Simulation summary

Task: estimate the r2SCAN + spin-orbit coupling result for C$_{4}$H$_{14}$MgN$_{2}$O$_{10}$P$_{2}$ (P2$_{1}$).
Answer: magnitude of the valence-band spin splitting 0.00 meV and SOC-induced conduction-band spin splitting 0.00 meV

Q: What does r²SCAN give for In$_{2}$RhLa (Cmcm)?
A: The number of 5d electrons per lanthanum atom in filled states is 2.1, the normalized first moment of the occupied La 5d projected density of states about E$_{F}$ is -2.75 eV, the number of 4f electrons per lanthanum atom in filled states is 0.2, the normalized first moment of the occupied La 4f projected density of states about E$_{F}$ is -1.88 eV, the number of 4d electrons per rhodium atom in filled states is 8.4 and the normalized first moment of the occupied Rh 4d projected density of states about E$_{F}$ is -2.50 eV.